First-principles data

At the r2SCAN+rVV10 level, an S atom (bonded to C, and to Si of the surface) of intact adsorbed COS on (111)-oriented CoSi₂ with a bare surface ending in the atomic planes Si, Co, Si (adsorption density 0.91 nm⁻²) (remark: at best metastable, as a reacted form is lower) shows a bond length S-C of 1.73 Å, a bond length S-Si (to the surface) of 2.24 Å and a height above the adsorbate-free surface's top heavy atom of 2.1 Å. At the r2SCAN+rVV10 level, the etch step (*Si)GeBr3 + H2O(g) → *SiH + GeBr3(OH)(g) (H2O breaking the last Ge-Si back bond) on Si(111) with a monolayer of H (one on each outermost Si atom) (1.15 nm² surface cell) shows a Ge-O distance at the transition state (a bond that the reaction forms) of 1.94 Å, a Si-H distance at the transition state (a bond that the reaction forms) of 1.98 Å, a O-H distance at the transition state (a bond that the reaction breaks) of 1.09 Å, a Ge-Si distance at the transition state (a bond that the reaction breaks) of 3.53 Å and a lower bound on the transition state's imaginary frequency of 387 cm-1. According to HSE06 ΔSCF, an N atom (bonded to 3 Si at 1.69 to 1.78 Å; 2.9 Å from the defect's centre; 6.5 Å into the amorphous Si3N4 from the interface) at an N vacancy (charge -1; 4.6 Å into the amorphous Si3N4 from the interface) in a stack of SiO2 on Si3N4 (remark: atoms' shifts narrowly missed their lab check; one small model of the interface) has a core-level N 1s binding-energy shift (relative to the same atom without the defect) of -0.42 eV. At the LAK on r2SCAN geometries level, an O atom (bonded to 1 In, 1 Ga and 1 Zn; 3.31 Å from the defect) at an O vacancy holding one H (charge +1; as H on metal; the missing O was bonded to 1 In, 1 Ga and 2 Zn; nearest metals Zn at 2.0 Å, Zn at 2.0 Å, Ga at 2.2 Å, In at 2.9 Å and Zn at 3.1 Å) in In-Ga-Zn oxide (amorphous, 2:1:2 metal atomic ratio) (remark: such values missed their lab check; a learned potential made the glass; includes a lasting rearrangement of the glass; the sign means little, as η is near 1) shows a quadrupole coupling C_Q of ¹⁷O of 4.02 MHz. According to RPBE//rev-vdW-DF2, the reaction between adsorbed CH and one oxygen adatom giving adsorbed OH and a carbon adatom on the (0001) face of ruthenium (remark: not checked against measurements) has a reaction energy (each species adsorbed separately) of 0.79 eV. At the r2SCAN+rVV10//rev-vdW-DF2 level, CCHCHCHCHO* + O* -> CCHCHCHCO* + OH* on Rh (211) (remark: the same calculation in rev-vdW-DF2 missed its lab check; the slab's lower magnetic state isn't used) shows an activation barrier from the separately adsorbed reactants of 1.63 eV. At the harmonic transition-state theory on rev-vdW-DF2 level, the elementary step CH₂N* → HCN* + H* on the Ru/Si-terminated (110) surface of RuSi in the CsCl structure type (remark: this method missed its lab check on barriers) shows a log10 of the forward rate constant in s⁻¹ (200 °C) of -1.0, a log10 of the forward rate constant in s⁻¹ (300 °C) of 1.5, a log10 of the forward rate constant in s⁻¹ (400 °C) of 3.3 and a log10 of the backward rate constant in s⁻¹ (300 °C, per site at unit coverages) of 7.8. At the r2SCAN on HSE06 geometries level, a Hᵢ-Hᵢ pair in A-lanthana (charge -1, spin 1/2, about C2 symmetry, nucleus: O with 4 La at 2.30 to 2.43 Å and 2 H at 2.46 to 2.55 Å, 2.46 Å from the atom with the most spin, mean of 2 alike) (remark: this charge is never the stable one; in a test radical the isotropic part was over 25% off the all-electron value) shows an isotropic ¹⁷O hyperfine coupling a of -14.4 MHz and an axial ¹⁷O hyperfine coupling b (A∥ = a + 2b) of -9.55 MHz. At the HSE06 (partly with r2SCAN force constants) + T-matrix and Boltzmann transport level, a H_{O} center in monoclinic hafnia (3-fold O site, q = +1, 1e20 cm⁻³ defects, no phonon-carrier scattering) (remark: the same calculation in r2SCAN missed its lab check on dopants that give free carriers; the host's anharmonic force constants fit less well than usual) shows a mean phonon-defect scattering rate from the mass change alone (1.5 THz) of 0.0078 ns⁻¹, a mean phonon-defect scattering rate from the mass change alone (2 THz) of 0.022 ns⁻¹, a mean phonon-defect scattering rate from the mass change alone (3 THz) of 0.097 ns⁻¹, a mean phonon-defect scattering rate from the mass change alone (4 THz) of 0.49 ns⁻¹, a mean phonon-defect scattering rate from the mass change alone (6 THz) of 6.7 ns⁻¹ and a mean phonon-defect scattering rate from the mass change alone (8 THz) of 24 ns⁻¹. According to HSE06, a Ge_{Si}-Hᵢ pair in beta-silicon nitride (P6₃/m) (charge 0, spin 1/2, about Cs symmetry, nucleus: N with 3 Si at 1.74 Å, 3.61 Å from the atom with the most spin) (remark: this charge is never the stable one) has a principal ¹⁴N hyperfine value (smallest in size) of 0.83 MHz, a principal ¹⁴N hyperfine value (middle in size) of 0.85 MHz, a principal ¹⁴N hyperfine value (largest in size) of 3.73 MHz and a core-polarization part of the isotropic ¹⁴N hyperfine coupling of -0.82 MHz. According to PBE0-D3(BJ)//ωB97X-D3(BJ) (ωB97X-V for some structures), the gas-phase reaction MoOCl4 + Si(OH)(OSiH3)3 → Mo(OSi(OSiH3)3)(OH)Cl4 (second reactant: a molecular model of a lone silanol; surface modeled: silica) (remark: not checked against measurements) has an activation enthalpy at 298 K (from separated reactants, singlet path) of 78.0 kJ/mol. At the PBE0-D3(BJ)//ωB97X-D3(BJ) level, the gas-phase dissociative ionization e⁻ + MoCp(allyl)(CO)2 → MoCp(allyl)(CO)⁺ + CO + 2 e⁻ (remark: not checked against measurements) shows a thermochemical threshold energy at 0 K of 8.49 eV.